Computed values

Formula & Case & Theory & Remark & Formation energy [eV] \\
\hline
Ti2CSn MAX phase & neutral Ti vacancy (V_Ti), 32-atom supercell, referenced to the pure elements & LAK & doubtful: it includes the strain energy of another functional's geometry & 3.53 \\